Compound  Space group  System  Functional  Remark  Result
OH⁻-induced splitting of Ge(OH)F2-SiH3 (SiGe model cluster) at its Ge–Si bond under aqueous conditions  -  associative pathway, 3 additional explicit waters, etchant concentration 1 mol/L  ωB97M-V/C-PCM//B3LYP-D4  this method missed its lab check  ΔG of the reactant complex vs. separated reactants (25 °C) -13.9 kJ/mol; G(TS1) − G(separated reactants) for Ge–O bond formation with H transfer at 25 °C -1.2 kJ/mol; Gibbs energy of the addition intermediate at 25 °C measured from the isolated reactants -65.0 kJ/mol; Gibbs free energy of TS2 (Ge–Si bond cleavage with H transfer) relative to the separated reactants at 25 °C 80.6 kJ/mol; ΔG(separated reactants → product complex) at 25 °C -91.2 kJ/mol
hydrogen interstitial close to the amorphous La2O3/amorphous SiO2 interface  -  z = 5.5 Å into a-La2O3 (z = 0 at interface 1), bonding neighbors: q = +2, 1 La + 1 O, and q = -1, 4 La  HSE06  one site in one model; shallow levels aren't counted; includes a wider rearrangement of the stack; its depth differs with its charge  stable charge state at the VBM of amorphous La2O3 2 e; equilibrium charge state at E_F = E_C in a-La2O3 -1 e
OH-terminated α-Al2O3(0001) with a bridging-OH coverage of 15.3 per nm²  -  reaction O-AlEt2* + H2O2 → O-AlEt(OEt)* + H2O (oxidant's insertion; following O-H* + AlEt3 → O-AlEt2* + C2H6; the grafted Al is bonded to one O and one OH of the surface), 1.37 nm² surface cell  transition-state theory on HSE06-D3(BJ)//r²SCAN+rVV10  not checked against measurements  log k (base 10, s⁻¹) referenced to the adsorbed state, T = 300 °C 6.2; log k (base 10, s⁻¹) referenced to the adsorbed state, T = 400 °C 7.1
monoclinic zirconium(IV) oxide  P21/c, No. 14  carbon dopant on an oxygen site neighboring a magnesium dopant on a zirconium site, charge -2, at a 3-fold site of O, C1 symmetry, local vibrational mode: the only one  HSE06 at r²SCAN's lattice  its lab check passed, but had no case like this; may lie within the host's longitudinal optical band  harmonic frequency ω 848 cm⁻¹
Li solute atom at the Σ9 (114) symmetric tilt grain boundary about the [1-10] axis in body-centred cubic Mo  -  solute coverage of one atom per 0.84 nm²  r2SCAN  not checked against measurements  solute energy at the most stable free-surface site on either side of the fracture, relative to substitutional solution in bulk Mo (negative = segregates) -2.26 eV
4H-carborundum  -  sulfur dopant on a carbon site neighboring a vanadium dopant on a silicon site, 4H phase, defect charge 0, point group Cs but approximately C3v  HSE06 at r²SCAN's lattice  -  mean S–Si distance (defect S to 3 Si neighbours) 2.168 Å
step HCOOH* → CHOH* + O* on p-cymene-precovered Ru(10-15) (0.6 p-cymene/nm²)  -  1.69 nm² cell, cymene: p-cymene  r²SCAN+rVV10//rev-vdW-DF2  not checked against measurements; an adsorbed state may be short-lived; the search may have missed a lower arrangement of the layer  reaction energy E_rxn, non-interacting separate adsorbates -0.50 eV
zinc monoxide (ZnO)  -  rhodium dopant on a zinc site, charge +1, spin 1, about C3v symmetry, nucleus: O with 4 Zn at 1.96 to 1.98 Å, 4.97 Å from the atom with the most spin, mean of 6 alike  HSE06  -  ¹⁷O principal hyperfine coupling constant (smallest in magnitude) -1.01 MHz; principal component of A(¹⁷O) with the second-largest magnitude -1.02 MHz; ¹⁷O A-tensor eigenvalue of largest magnitude -2.35 MHz; core contribution to the ¹⁷O Fermi contact term 0.29 MHz
vacancy-compensated Nd-doped Pca2₁ ZrO2, Nd on 6.25% of cation sites and vacancies on 1.56% of O sites  -  (111) thin film under -2% biaxial strain, one quasirandom Zr30Nd2O63 supercell  PBEsol  not checked against measurements; functionals disagree widely  direction-averaged clamped-strain static permittivity 28.0; static dielectric constant normal to the film at fixed strain 30.5; long-axis (a) static dielectric constant, strain-clamped 22.8; ε_22(0), electronic plus ionic, at fixed strain 28.2; low-frequency dielectric constant along [001], the polar axis, at constant strain 33.0
W(CO)5 + H2S → WH(SH)(CO)5 (gas phase, oxidative addition)  -  -  transition-state theory with Eckart tunneling on ωB97M-V//ωB97X-D3(BJ)  this method missed its lab check on rates; overstated, as the saddle lies below the reactants; may be far slower at low pressure  log₁₀ of the rate coefficient in cm³ molecule⁻¹ s⁻¹ at 100 °C in the high-pressure limit -9.8; log₁₀ of the rate coefficient in cm³ molecule⁻¹ s⁻¹ at 200 °C in the high-pressure limit -10.3; log₁₀ of the rate coefficient in cm³ molecule⁻¹ s⁻¹ at 300 °C in the high-pressure limit -10.7; log₁₀ of the rate coefficient in cm³ molecule⁻¹ s⁻¹ at 400 °C in the high-pressure limit -10.9
added sulfur atom in amorphous TaN  -  single cell, lowest-energy site, Ta neighbors at 2.37, 2.43, 2.46 and 2.67 Å  r2SCAN  a most stable site has a host atom moved to another place, and a lower one may have been missed; a learned potential made the glass  partial charge on sulfur from Bader analysis -1.15 e; estimated sulfur partial volume v_S 7.2 Å^3; maximum host-atom displacement (N atom) 2.35 Å
saddle point for the gas-phase NbH2F3 + H2 → NbH3F2 + HF protonolysis reaction  -  via the spin-singlet route  ωB97X-D3(BJ)  -  length of the breaking Nb–F bond 2.17 Å; Mayer bond order of the breaking Nb–F bond 0.41; d(H–H) of the breaking bond 1.05 Å; Mayer bond-order index for the dissociating H-H bond 0.34; distance between the Nb and H atoms of the bond being made 1.87 Å; Nb–H Mayer bond order (forming bond) 0.61
the reaction CO* → C* + O* on Ir(111) precovered with 3.9 CO per nm²  -  1.03 nm² cell  RPBE//rev-vdW-DF2  -  barrier height from the adsorbed reactant to the transition state 3.49 eV; reverse reaction barrier with respect to separately adsorbed products 1.90 eV; transition-state energy relative to the gas-phase reactant 2.07 eV; difference in gas-referenced transition-state energy between the covered and clean surfaces (covered − clean) 0.38 eV
quartz (silicon(IV) oxide)  P3221, No. 154  sulfur dopant on an oxygen site neighboring an oxygen vacancy, charge +1, spin 1/2, about C1 symmetry, nucleus: Si with 4 O at 1.58 to 1.81 Å, part of the defect, 4.5 Å from the atom with the most spin  r²SCAN on HSE06 geometries  this charge is never the stable one  net spin within the atom's Voronoi cell 0.001 electrons
amorphous Ga-Zn-O with Ga:Zn = 2:1  -  O atom (neighbours Ga at 1.84 Å (which has 4 O), Zn at 1.95 Å (4 O), Ga at 1.96 Å (5 O)), defect-free quenched configuration #8, spectral broadening 1 eV, measured ZnO peak used as the energy calibration standard  r²SCAN with half a core hole  not checked against measurements; a learned potential made the glass  O K-edge absorption intensity at the top of peak 1 of 2 (as a cross section) 1.06 Mb; cross section at the 2nd of 2 maxima in the O K-edge NEXAFS 0.89 Mb
amorphous Ni50Ta50 with one Ni atom replaced by Sn  -  avg. over sites  r2SCAN  not checked against measurements; a learned potential made the glass; only 2 sites gave a value  substitution energy with bulk Sn and bulk Ni as reference states 1.02 eV